{"compound": "4H-carborundum", "system": "Se replacing C, polytype 4H, site C_h, charge state 0, N_def = 1E20 cm^-3", "method": "HSE06 (partly with r2SCAN force constants) + T-matrix and Boltzmann transport", "remark": "the same calculation in r2SCAN missed its lab check; from a small supercell, whose images affect the defect strongly", "mean rate of pure mass-difference scattering of phonons by defects at 2 THz [ns⁻¹]": 0.47, "mean rate of pure mass-difference scattering of phonons by defects at 3 THz [ns⁻¹]": 3.1, "mean rate of pure mass-difference scattering of phonons by defects at 4 THz [ns⁻¹]": 15, "mean rate of pure mass-difference scattering of phonons by defects at 6 THz [ns⁻¹]": 240, "mean rate of pure mass-difference scattering of phonons by defects at 8 THz [ns⁻¹]": 110, "mean rate of pure mass-difference scattering of phonons by defects at 12 THz [ns⁻¹]": 64}
{"compound": "ZnInGaO4 (IGZO)", "space_group": "#160", "system": "Hf replacing Zn, ordered host, 1×10²⁰ defects per cm³ in charge state +2, excluding free-carrier scattering", "method": "r2SCAN + T-matrix and Boltzmann transport", "remark": "this method missed its lab check on dopants that give free carriers; the real, disordered material conducts heat much less well", "mean rate of pure mass-difference scattering of phonons by defects at 0.5 THz [ns⁻¹]": 0.016, "mean rate of pure mass-difference scattering of phonons by defects at 1 THz [ns⁻¹]": 0.34, "mean rate of pure mass-difference scattering of phonons by defects at 1.5 THz [ns⁻¹]": 3.0, "mean rate of pure mass-difference scattering of phonons by defects at 2 THz [ns⁻¹]": 34, "mean rate of pure mass-difference scattering of phonons by defects at 3 THz [ns⁻¹]": 44, "mean rate of pure mass-difference scattering of phonons by defects at 4 THz [ns⁻¹]": 43}
{"compound": "diamond cubic Si", "space_group": "Fd-3m", "system": "Br on Si's site, charge +1, no free-carrier scattering, 1e20 defects/cm³", "method": "r2SCAN + T-matrix and Boltzmann transport", "remark": "this method missed its lab check on dopants that give free carriers; rough, as its electronic state depends on the k-points", "mean rate of pure mass-difference scattering of phonons by defects at 1 THz [ns⁻¹]": 0.099, "mean rate of pure mass-difference scattering of phonons by defects at 1.5 THz [ns⁻¹]": 0.61, "mean rate of pure mass-difference scattering of phonons by defects at 2 THz [ns⁻¹]": 2.7, "mean rate of pure mass-difference scattering of phonons by defects at 3 THz [ns⁻¹]": 60, "mean rate of pure mass-difference scattering of phonons by defects at 4 THz [ns⁻¹]": 89, "mean rate of pure mass-difference scattering of phonons by defects at 6 THz [ns⁻¹]": 44}
{"compound": "zinc-blende BP", "space_group": "F-43m", "system": "F on P's site, charge +1, 1 unpaired electron, F relaxed off the site, no free-carrier scattering, 1e20 defects/cm³", "method": "HSE06 (partly with r2SCAN force constants) + T-matrix and Boltzmann transport", "remark": "the same calculation in r2SCAN missed its lab check on dopants that give free carriers; leaves out scattering by the defect's spin or reorientation; from a small supercell, whose images affect the defect strongly", "mean rate of pure mass-difference scattering of phonons by defects at 1.5 THz [ns⁻¹]": 0.0049, "mean rate of pure mass-difference scattering of phonons by defects at 2 THz [ns⁻¹]": 0.016, "mean rate of pure mass-difference scattering of phonons by defects at 3 THz [ns⁻¹]": 0.082, "mean rate of pure mass-difference scattering of phonons by defects at 4 THz [ns⁻¹]": 0.27, "mean rate of pure mass-difference scattering of phonons by defects at 6 THz [ns⁻¹]": 1.7, "mean rate of pure mass-difference scattering of phonons by defects at 8 THz [ns⁻¹]": 8.7}
{"compound": "GaN (gallium mononitride)", "system": "P replacing N, 1 × 10²⁰ neutral defects per cubic centimeter", "method": "PBEsol (partly with r2SCAN force constants) + T-matrix and Boltzmann transport", "remark": "the same calculation in r2SCAN missed its lab check", "mean rate of pure mass-difference scattering of phonons by defects at 1 THz [ns⁻¹]": 0.0028, "mean rate of pure mass-difference scattering of phonons by defects at 1.5 THz [ns⁻¹]": 0.014, "mean rate of pure mass-difference scattering of phonons by defects at 2 THz [ns⁻¹]": 0.046, "mean rate of pure mass-difference scattering of phonons by defects at 3 THz [ns⁻¹]": 0.26, "mean rate of pure mass-difference scattering of phonons by defects at 4 THz [ns⁻¹]": 1.2, "mean rate of pure mass-difference scattering of phonons by defects at 6 THz [ns⁻¹]": 1.1}
{"compound": "AlAs (aluminium arsenide)", "system": "Ge replacing As, q = -1, n_def = 1 × 10²⁰ cm⁻³, no scattering by free carriers", "method": "HSE06 (partly with r2SCAN force constants) + T-matrix and Boltzmann transport", "remark": "the same calculation in r2SCAN missed its lab check on dopants that give free carriers; the change in the bonds probably reaches beyond the atoms calculated", "mean rate of pure mass-difference scattering of phonons by defects at 0.5 THz [ns⁻¹]": 1.5e-05, "mean rate of pure mass-difference scattering of phonons by defects at 1 THz [ns⁻¹]": 0.00027, "mean rate of pure mass-difference scattering of phonons by defects at 1.5 THz [ns⁻¹]": 0.0017, "mean rate of pure mass-difference scattering of phonons by defects at 2 THz [ns⁻¹]": 0.0077, "mean rate of pure mass-difference scattering of phonons by defects at 3 THz [ns⁻¹]": 0.084, "mean rate of pure mass-difference scattering of phonons by defects at 4 THz [ns⁻¹]": 0.093}
{"compound": "beta-Ga2O3", "space_group": "C2/m", "system": "As on Ga's site, octahedral Ga site, charge +2, no free-carrier scattering, 1e20 defects/cm³", "method": "r2SCAN + T-matrix and Boltzmann transport", "remark": "this method missed its lab check on dopants that give free carriers", "mean rate of pure mass-difference scattering of phonons by defects at 1.5 THz [ns⁻¹]": 0.0025, "mean rate of pure mass-difference scattering of phonons by defects at 2 THz [ns⁻¹]": 0.0095, "mean rate of pure mass-difference scattering of phonons by defects at 3 THz [ns⁻¹]": 0.054, "mean rate of pure mass-difference scattering of phonons by defects at 4 THz [ns⁻¹]": 0.44, "mean rate of pure mass-difference scattering of phonons by defects at 6 THz [ns⁻¹]": 0.47}
{"compound": "Ge (germanium)", "system": "substitutional S dopant, 1 × 10²⁰ neutral defects per cubic centimeter", "method": "PBEsol (partly with r2SCAN force constants) + T-matrix and Boltzmann transport", "remark": "the same calculation in r2SCAN missed its lab check; rough, as its electronic state depends on the k-points; the host's gap nearly or wholly closes in this functional; the force constants are rough", "mean rate of pure mass-difference scattering of phonons by defects at 0.5 THz [ns⁻¹]": 0.0043, "mean rate of pure mass-difference scattering of phonons by defects at 1 THz [ns⁻¹]": 0.074, "mean rate of pure mass-difference scattering of phonons by defects at 1.5 THz [ns⁻¹]": 0.54, "mean rate of pure mass-difference scattering of phonons by defects at 2 THz [ns⁻¹]": 3.6, "mean rate of pure mass-difference scattering of phonons by defects at 3 THz [ns⁻¹]": 16, "mean rate of pure mass-difference scattering of phonons by defects at 4 THz [ns⁻¹]": 3.3}
{"compound": "zinc-blende aluminum monophosphide", "space_group": "#216", "system": "Sn replacing P, q = -1, n_def = 1 × 10²⁰ cm⁻³, no scattering by free carriers", "method": "HSE06 (partly with r2SCAN force constants) + T-matrix and Boltzmann transport", "remark": "the same calculation in r2SCAN missed its lab check on dopants that give free carriers", "mean rate of pure mass-difference scattering of phonons by defects at 1 THz [ns⁻¹]": 0.43, "mean rate of pure mass-difference scattering of phonons by defects at 1.5 THz [ns⁻¹]": 3.1, "mean rate of pure mass-difference scattering of phonons by defects at 2 THz [ns⁻¹]": 18, "mean rate of pure mass-difference scattering of phonons by defects at 3 THz [ns⁻¹]": 210, "mean rate of pure mass-difference scattering of phonons by defects at 4 THz [ns⁻¹]": 72, "mean rate of pure mass-difference scattering of phonons by defects at 6 THz [ns⁻¹]": 49}
{"compound": "AlN (aluminium nitride)", "system": "B replacing N, q = -2, n_def = 1 × 10²⁰ cm⁻³, no scattering by free carriers", "method": "PBEsol (partly with r2SCAN force constants) + T-matrix and Boltzmann transport", "remark": "the same calculation in r2SCAN missed its lab check on dopants that give free carriers; the change in the bonds probably reaches beyond the atoms calculated", "mean rate of pure mass-difference scattering of phonons by defects at 2 THz [ns⁻¹]": 0.0018, "mean rate of pure mass-difference scattering of phonons by defects at 3 THz [ns⁻¹]": 0.0089, "mean rate of pure mass-difference scattering of phonons by defects at 4 THz [ns⁻¹]": 0.028, "mean rate of pure mass-difference scattering of phonons by defects at 6 THz [ns⁻¹]": 0.16, "mean rate of pure mass-difference scattering of phonons by defects at 8 THz [ns⁻¹]": 0.62, "mean rate of pure mass-difference scattering of phonons by defects at 12 THz [ns⁻¹]": 0.40}
{"compound": "monoclinic zirconium(IV) oxide", "system": "Sn replacing Zr, 1 × 10²⁰ neutral defects per cubic centimeter", "method": "HSE06 (partly with r2SCAN force constants) + T-matrix and Boltzmann transport", "remark": "the same calculation in r2SCAN missed its lab check; the host's anharmonic force constants fit less well than usual", "mean rate of pure mass-difference scattering of phonons by defects at 1.5 THz [ns⁻¹]": 0.048, "mean rate of pure mass-difference scattering of phonons by defects at 2 THz [ns⁻¹]": 0.17, "mean rate of pure mass-difference scattering of phonons by defects at 3 THz [ns⁻¹]": 1.6, "mean rate of pure mass-difference scattering of phonons by defects at 4 THz [ns⁻¹]": 6.3, "mean rate of pure mass-difference scattering of phonons by defects at 6 THz [ns⁻¹]": 7.6, "mean rate of pure mass-difference scattering of phonons by defects at 8 THz [ns⁻¹]": 6.4}
{"compound": "zinc-blende GaAs", "space_group": "F-43m", "system": "P on Ga's site, neutral, 1e20 defects/cm³", "method": "PBEsol (partly with r2SCAN force constants) + T-matrix and Boltzmann transport", "remark": "the same calculation in r2SCAN missed its lab check; from a small supercell, whose images affect the defect strongly; the force constants are rough", "mean rate of pure mass-difference scattering of phonons by defects at 0.5 THz [ns⁻¹]": 0.0041, "mean rate of pure mass-difference scattering of phonons by defects at 1 THz [ns⁻¹]": 0.078, "mean rate of pure mass-difference scattering of phonons by defects at 1.5 THz [ns⁻¹]": 0.61, "mean rate of pure mass-difference scattering of phonons by defects at 2 THz [ns⁻¹]": 3.9, "mean rate of pure mass-difference scattering of phonons by defects at 3 THz [ns⁻¹]": 22, "mean rate of pure mass-difference scattering of phonons by defects at 4 THz [ns⁻¹]": 3.2}
{"compound": "cubic BAs", "space_group": "F-43m", "system": "Sn on B's site, charge +1, no free-carrier scattering, 1e20 defects/cm³", "method": "PBEsol (partly with r2SCAN force constants) + T-matrix and Boltzmann transport", "remark": "the same calculation in r2SCAN missed its lab check on dopants that give free carriers; from a small supercell, whose images affect the defect strongly", "mean rate of pure mass-difference scattering of phonons by defects at 1.5 THz [ns⁻¹]": 0.68, "mean rate of pure mass-difference scattering of phonons by defects at 2 THz [ns⁻¹]": 2.9, "mean rate of pure mass-difference scattering of phonons by defects at 3 THz [ns⁻¹]": 48, "mean rate of pure mass-difference scattering of phonons by defects at 4 THz [ns⁻¹]": 96, "mean rate of pure mass-difference scattering of phonons by defects at 6 THz [ns⁻¹]": 31, "mean rate of pure mass-difference scattering of phonons by defects at 8 THz [ns⁻¹]": 41}
{"compound": "zinc-blende GaSb", "space_group": "F-43m", "system": "Ge on Sb's site, charge -1, no free-carrier scattering, 1e20 defects/cm³", "method": "HSE06 (partly with r2SCAN force constants) + T-matrix and Boltzmann transport", "remark": "the same calculation in r2SCAN missed its lab check on dopants that give free carriers", "mean rate of pure mass-difference scattering of phonons by defects at 0.5 THz [ns⁻¹]": 0.0079, "mean rate of pure mass-difference scattering of phonons by defects at 1 THz [ns⁻¹]": 0.15, "mean rate of pure mass-difference scattering of phonons by defects at 1.5 THz [ns⁻¹]": 1.7, "mean rate of pure mass-difference scattering of phonons by defects at 2 THz [ns⁻¹]": 8.5, "mean rate of pure mass-difference scattering of phonons by defects at 3 THz [ns⁻¹]": 5.9}
{"compound": "ZnO (zinc monoxide)", "system": "As replacing Zn, q = +3, n_def = 1 × 10²⁰ cm⁻³, no scattering by free carriers", "method": "HSE06 (partly with r2SCAN force constants) + T-matrix and Boltzmann transport", "remark": "the same calculation in r2SCAN missed its lab check on dopants that give free carriers; the longest shear waves are probably too slow", "mean rate of pure mass-difference scattering of phonons by defects at 0.5 THz [ns⁻¹]": 0.00023, "mean rate of pure mass-difference scattering of phonons by defects at 1 THz [ns⁻¹]": 0.0036}
{"compound": "zinc-blende GeSi", "space_group": "#216", "system": "La replacing Ge, chemically ordered cell, 1E20 defects/cc, each of charge -1, La relaxes to a quasi-interstitial position next to its vacated site, carrier scattering of phonons omitted", "method": "PBEsol (partly with r2SCAN force constants) + T-matrix and Boltzmann transport", "remark": "the same calculation in r2SCAN missed its lab check on dopants that give free carriers; from a small supercell, whose images affect the defect strongly; the real, disordered material conducts heat much less well; rough, as an atom is too loosely held to be harmonic", "mean rate of pure mass-difference scattering of phonons by defects at 0.5 THz [ns⁻¹]": 0.010, "mean rate of pure mass-difference scattering of phonons by defects at 1 THz [ns⁻¹]": 0.21, "mean rate of pure mass-difference scattering of phonons by defects at 1.5 THz [ns⁻¹]": 1.8, "mean rate of pure mass-difference scattering of phonons by defects at 2 THz [ns⁻¹]": 22, "mean rate of pure mass-difference scattering of phonons by defects at 3 THz [ns⁻¹]": 27, "mean rate of pure mass-difference scattering of phonons by defects at 4 THz [ns⁻¹]": 22}